Computed values

Crystal  Symmetry  Method  Net moment [μB per atom]
Aurivillius-phase BaBi<sub>2</sub>O<sub>9</sub>Ta<sub>2</sub>  #139  HSEsol  0.00
Ag<sub>2</sub>HgMg  #119  r2SCAN meta-GGA  0.00
La<sub>2</sub>O<sub>4</sub>Zn  #62  HSE06 hybrid DFT  0.00
AgS<sub>2</sub>  #205  r2SCAN meta-GGA  0.00